HSE06 hybrid DFT predicts that rhombohedral CaFe<sub>2</sub>O(BO<sub>3</sub>)<sub>2</sub> [R32, rhombohedral] has a calculated VBM–CBM gap of 4.49 eV. GW (G0W0@HSE06) predicts that monoclinic Ti<sub>5</sub>TaO<sub>12</sub> [C2/m, monoclinic] has a calculated VBM–CBM gap of 1.00 eV. r2SCAN+rVV10 predicts that tetragonal P<sub>4</sub>O<sub>6</sub>S<sub>4</sub> [I-4c2, tetragonal] has a calculated VBM–CBM gap of 4.40 eV. HSE06 hybrid DFT gives monoclinic Ba<sub>6</sub>PdAs<sub>2</sub>N [P2<sub>1</sub>/c, monoclinic] a calculated VBM–CBM gap of 0.09 eV. HSE06 hybrid DFT gives tetragonal BaGe<sub>2</sub>As<sub>2</sub> [P4<sub>2</sub>mc, tetragonal] a calculated VBM–CBM gap of 0.70 eV. r2SCAN meta-GGA predicts that monoclinic NaCeVO<sub>5</sub> [C2/c, monoclinic] has a calculated VBM–CBM gap of 2.36 eV. GW (G0W0@r2SCAN) gives orthorhombic Na<sub>3</sub>BeAlSi<sub>2</sub>O<sub>8</sub> [P2<sub>1</sub>2<sub>1</sub>2, orthorhombic] a calculated VBM–CBM gap of 8.04 eV. HSE06 hybrid DFT predicts that tetragonal NiPtNbO<sub>6</sub> [P4<sub>2</sub>nm, tetragonal] has a calculated VBM–CBM gap of 0.00 eV. HSE06 hybrid DFT gives monoclinic Mg<sub>4</sub>W<sub>2</sub>O<sub>9</sub> [C2/c, monoclinic] a calculated VBM–CBM gap of 1.56 eV. r2SCAN meta-GGA gives orthorhombic Ba<sub>2</sub>Pt<sub>3</sub>Ga<sub>5</sub> [Ibam, orthorhombic] a calculated VBM–CBM gap of 0.00 eV. HSE06 hybrid DFT predicts that monoclinic FeHfBr<sub>6</sub> [C2/c, monoclinic] has a calculated VBM–CBM gap of 3.43 eV. r2SCAN meta-GGA predicts that orthorhombic BaRuIn<sub>4</sub> [Pmma, orthorhombic] has a calculated VBM–CBM gap of 0.00 eV. HSE06 hybrid DFT gives RbTlUBr6 [P-31c] a calculated VBM–CBM gap of 2.96 eV. HSE06 hybrid DFT gives rhombohedral CaSn<sub>3</sub>Cl<sub>8</sub> [R-3m, rhombohedral] a calculated VBM–CBM gap of 3.38 eV. HSE06 hybrid DFT gives orthorhombic Cs<sub>3</sub>PdO<sub>2</sub> [Pnnm, orthorhombic] a calculated VBM–CBM gap of 1.69 eV. r2SCAN meta-GGA gives orthorhombic La<sub>6</sub>Co<sub>2</sub>Sb [Immm, orthorhombic] a calculated VBM–CBM gap of 0.00 eV. HSE06 hybrid DFT predicts that monoclinic C<sub>6</sub>H<sub>14</sub>ClNO<sub>5</sub> [P2<sub>1</sub>, monoclinic] has a calculated VBM–CBM gap of 7.40 eV. HSE06 hybrid DFT predicts that SrZrO3 [C2/m] has a calculated VBM–CBM gap of 5.30 eV. HSE06 hybrid DFT gives rhombohedral Mg<sub>2</sub>TaWO<sub>6</sub> [R3, rhombohedral] a calculated VBM–CBM gap of 2.38 eV. r2SCAN meta-GGA gives orthorhombic Y<sub>4</sub>CS<sub>3</sub> [Cmmm, orthorhombic] a calculated VBM–CBM gap of 0.00 eV. r2SCAN meta-GGA predicts that Ca2Ag5Zn [Cmcm] has a calculated VBM–CBM gap of 0.00 eV. HSE06 hybrid DFT gives FrEuW2O8 [C2/c] a calculated VBM–CBM gap of 2.68 eV. r2SCAN+rVV10 gives monoclinic C<sub>4</sub>H<sub>16</sub>Cl<sub>4</sub>N<sub>2</sub>O<sub>2</sub>Pd [P2<sub>1</sub>/c, monoclinic] a calculated VBM–CBM gap of 2.19 eV. r2SCAN+rVV10 gives rhombohedral CsBS<sub>2</sub> [R-3c, rhombohedral] a calculated VBM–CBM gap of 3.13 eV. HSE06 hybrid DFT predicts that Li2CuFeO4 [P2/m] has a calculated VBM–CBM gap of 1.87 eV. r2SCAN meta-GGA gives hexagonal AuZn<sub>5</sub> [P-62m, hexagonal] a calculated VBM–CBM gap of 0.00 eV. r2SCAN+U gives monoclinic CuZn<sub>2</sub>WO<sub>6</sub> [P2<sub>1</sub>/c, monoclinic] a calculated VBM–CBM gap of 2.00 eV. GW (G0W0@r2SCAN) predicts that monoclinic Mg<sub>2</sub>ZnTe<sub>3</sub> [Cc, monoclinic] has a calculated VBM–CBM gap of 3.53 eV. r2SCAN meta-GGA gives tetragonal YSc<sub>2</sub>In<sub>9</sub> [P4/mmm, tetragonal] a calculated VBM–CBM gap of 0.00 eV. HSE06 hybrid DFT predicts that RuAg2F6 [P4/mnc, No. 128] has a calculated VBM–CBM gap of 2.50 eV. HSE06 hybrid DFT gives monoclinic YGaI<sub>4</sub> [C2/m, monoclinic] a calculated VBM–CBM gap of 1.82 eV. HSE06 hybrid DFT predicts that rhombohedral K<sub>3</sub>MnCrO<sub>8</sub> [R3m, rhombohedral] has a calculated VBM–CBM gap of 2.05 eV.